Calculated properties

According to optB88-vdW, BiV2F9 in P321 (remark: doubtful: it includes the strain energy of another functional's geometry) has a ΔEf of -3.01 eV atom⁻¹.

At the SevenNet-l3i5 (machine-learned potential) level, cubic Ti3AlC in Pm-3m shows a ΔEf of -0.67 eV atom⁻¹.

According to PET-OMat-S (machine-learned potential), monoclinic CoTi2Si2 in C2/m has a ΔEf of -0.77 eV atom⁻¹.

At the PBEsol level, NbPt6Ga in P4/mmm shows a ΔEf of -0.59 eV atom⁻¹.

At the PBEsol level, monoclinic Rh10HfGe5 in Pm shows a ΔEf of -0.61 eV atom⁻¹.

As measured, Cr2N (P-31m) has a formation enthalpy of -31 kcal/mol, or -0.448 eV/atom. At the MACE-MPA-0 (machine-learned potential) level, hexagonal Cr2N shows a ΔEf of -0.42 eV atom⁻¹.

At the OFR2 level, Sc2SbAs in R-3m shows a ΔEf of -1.27 eV atom⁻¹.

At the r2SCAN level, Pt5LiAg2 in I4/mmm shows a ΔEf of -0.22 eV atom⁻¹.

According to r2SCAN, LaHfAgN in Cmcm has a ΔEf of -1.06 eV atom⁻¹.

At the PET-MAD-S 1.6 (machine-learned potential) level, orthorhombic NbV2P in Cmcm shows a ΔEf of -0.77 eV atom⁻¹.

At the r2SCAN+rVV10 level, monoclinic Co3RuNi4Si4 in Cc (remark: doubtful: it includes the strain energy of another functional's geometry) shows a ΔEf of -0.42 eV atom⁻¹.

At the PBEsol level, rhombohedral SnPd3Te6 in R3m shows a ΔEf of -0.32 eV atom⁻¹.

According to rSCAN, tetragonal La3NiN3 in P4/mmm (remark: doubtful: it includes the strain energy of another functional's geometry) has a ΔEf of -1.37 eV atom⁻¹.

According to HSE06, tetragonal ReRu2Sb in I4/mmm has a ΔEf of 0.36 eV atom⁻¹.

At the MACE-MPA-0+D3(BJ) (machine-learned potential) level, Cd3MgS3Se in Amm2 shows a ΔEf of -0.84 eV atom⁻¹.

At the r2SCAN level, hexagonal RbBeAs in P63/mmc shows a ΔEf of -0.49 eV atom⁻¹.